DFT results

We ran transition-state theory on PBEsol on a single Rh adatom at an Ru-substituted B-type step of Rh(111), with every second edge atom replaced by Ru (remark: the same calculation in r2SCAN+rVV10 missed its lab check on barriers; the added element's arrangement is assumed) and found that its terrace hopping rate per path at 25 °C is 9.2e+07 s⁻¹, its terrace hopping rate per path at 100 °C is 7.1e+08 s⁻¹, its terrace hopping rate per path at 250 °C is 7.2e+09 s⁻¹ and its terrace hopping rate per path at 400 °C is 2.6e+10 s⁻¹.
When an isolated copper adatom at a B step on Cu(111) is calculated with transition-state theory on r2SCAN+rVV10 (remark: this method missed its lab check on barriers; only a scale, as the barrier is under 3 kT), the terrace hopping rate per path at 25 °C is 2.3e+11 s⁻¹, the terrace hopping rate per path at 100 °C is 3.6e+11 s⁻¹, the terrace hopping rate per path at 250 °C is 5.8e+11 s⁻¹ and the terrace hopping rate per path at 400 °C is 7.6e+11 s⁻¹.